Calculations on Au2AgRb3C6N6 (space group P-1, No. 2) with PET-OMat-S (machine-learned potential) yield a bulk modulus of 10 GPa.
Calculations on K8Ag2Au2BiSb3 (space group Cm) with PET-OMat-S+D3(BJ) (machine-learned potential) yield a bulk modulus of 19 GPa.
Calculations on W4Ag (space group Fmmm) with EAM (force field) yield a bulk modulus of 239 GPa.
Calculations on InAl3AsSb3 (space group R3m) with PET-OMat-S+D3(BJ) (machine-learned potential) yield a bulk modulus of 52 GPa.
With PBE, we obtain for W2GeSi3 (space group Amm2) a bulk modulus of 206 GPa.
Calculations on PdCoFe2 (space group P4/mmm, No. 123) with PBEsol yield a bulk modulus of 203 GPa.
With WC, we obtain for AgCu3I4 (space group P-43m, No. 215) a bulk modulus of 47 GPa.
Calculations on Cu2AgLi2Cl5 (space group C2/m, No. 12) with PBE yield a bulk modulus of 18 GPa.
Calculations on Ga4AlP5 (space group Imm2) with PBE yield a bulk modulus of 78 GPa.
With r²SCAN+D3(BJ), we obtain for Bi2Hg3S2Cl8 (space group C2/m, No. 12) a bulk modulus of 31 GPa.
With SevenNet-l3i5+D3(BJ) (machine-learned potential), we obtain for Sn3Ti2S5Se5 (space group P3m1, No. 156) a bulk modulus of 39 GPa.
With LDA, we obtain for Al6SiGe (space group P-6m2, No. 187) a bulk modulus of 81 GPa.
Calculations on Li2ZnCdAs2 (space group P-4m2) with PBE yield a bulk modulus of 51 GPa.
With PET-OMat-S (machine-learned potential), we obtain for YScN2 (space group P4/mmm) a bulk modulus of 170 GPa.
With MEAM (force field), we obtain for Ni12CoFeMn2 (space group I4/mmm, No. 139) a bulk modulus of 183 GPa.
As measured, S (orthorhombic, Fddd) has a bulk modulus of 7.7 GPa. Calculations on S (space group Pm-3m, No. 221) with rev-vdW-DF2 yield a bulk modulus of 85 GPa.